Calculated properties

Rh (Fm-3m, cubic), randomly distributed As_Rh substitutional defects, concentration of 2.9 per 100 host sites, no thermal vibrations, isotropic average / PBEsol + Kubo-Greenwood / ρ0: 11.5 μΩ cm / specific residual resistivity of the defects ρ0/c: 4.0 μΩ cm per % of sites
NiAl (Pm-3m, cubic), randomly distributed B_Al substitutional defects, mean over directions with stationary atoms, defect-to-lattice-site ratio 2.8:100, or 6% of the aluminum positions / PBEsol + Kubo-Greenwood (remark: many defects may have changed form on relaxing) / ρ0: 14.4 μΩ cm / specific residual resistivity of the defects ρ0/c: 5.1 μΩ cm per % of sites